Calculated properties

compound  space group  theory  result
Ca₅Cu₂Ir₂O₁₂  #1  r2SCAN+U  mean Bader charge (Ca) 1.60 e; mean Bader charge (Cu) 1.09 e; mean Bader charge (Ir) 1.94 e; mean Bader charge (O) -1.17 e
CaSe₄SnSr₂  #10  r2SCAN+rVV10  mean Bader charge (Sr) 1.49 e; mean Bader charge (Ca) 1.51 e; mean Bader charge (Sn) 0.96 e; mean Bader charge (Se) -1.36 e
La3Mg5  Cmmm  r²SCAN  mean Bader charge (La) 0.58 e; mean Bader charge (Mg) -0.35 e
NiPb₃Pt₂Y₃  #189  r²SCAN  mean Bader charge (Y) 1.73 e; mean Bader charge (Ni) -0.56 e; mean Bader charge (Pt) -1.76 e; mean Bader charge (Pb) -0.37 e